DFT results

r2SCAN meta-GGA gives CaCu5-type SrCu5 (space group P6/mmm) a position of the strongest Raman peak of 123 cm-1. r2SCAN meta-GGA gives Cu2ZnSiSeS3 (space group Cm) a position of the strongest Raman peak of 339 cm-1, a strongest Raman peak area as % of total spectral area of 33, a Raman efficiency of the strongest peak of 1900 ×10⁻⁹ per cm per sr, a Raman scattering efficiency dS/dΩ summed over all modes of 5600 ×10⁻⁹ per cm per sr and an isotropic average of the electronic dielectric tensor of 7.10. r2SCAN meta-GGA gives Heusler Co2FeGa a position of the strongest Raman peak of 249 cm-1. r2SCAN+rVV10 and r2SCAN predicts that RbCu2TaSe4 (space group Ama2) has a position of the strongest Raman peak of 253 cm-1, a strongest Raman peak area as % of total spectral area of 36, a Raman efficiency of the strongest peak of 1400 ×10⁻⁹ per cm per sr, a Raman scattering efficiency dS/dΩ summed over all modes of 3800 ×10⁻⁹ per cm per sr and an isotropic average of the electronic dielectric tensor of 5.45. r2SCAN meta-GGA gives Mg3HgO4 (space group Cmmm) a position of the strongest Raman peak of 579 cm-1, a strongest Raman peak area as % of total spectral area of 56, a Raman efficiency of the strongest peak of 480 ×10⁻⁹ per cm per sr, a Raman scattering efficiency dS/dΩ summed over all modes of 850 ×10⁻⁹ per cm per sr and an isotropic average of the electronic dielectric tensor of 4.16. r2SCAN meta-GGA gives Sr6YAl(BO3)6 (space group R-3) a position of the strongest Raman peak of 950 cm-1, a strongest Raman peak area as % of total spectral area of 26, a Raman efficiency of the strongest peak of 22 ×10⁻⁹ per cm per sr, a Raman scattering efficiency dS/dΩ summed over all modes of 84 ×10⁻⁹ per cm per sr and an isotropic average of the electronic dielectric tensor of 3.01. r2SCAN meta-GGA gives ScNbO4 (space group Pnc2) a position of the strongest Raman peak of 429 cm-1, a strongest Raman peak area as % of total spectral area of 16, a Raman efficiency of the strongest peak of 250 ×10⁻⁹ per cm per sr, a Raman scattering efficiency dS/dΩ summed over all modes of 1600 ×10⁻⁹ per cm per sr and an isotropic average of the electronic dielectric tensor of 5.00. r2SCAN+rVV10 and r2SCAN predicts that BaSb (space group P-6m2) has a position of the strongest Raman peak of 117 cm-1, a strongest Raman peak area as % of total spectral area of 100, a Raman efficiency of the strongest peak of 1e+06 ×10⁻⁹ per cm per sr, a Raman scattering efficiency dS/dΩ summed over all modes of 1e+06 ×10⁻⁹ per cm per sr and an isotropic average of the electronic dielectric tensor of 10.13.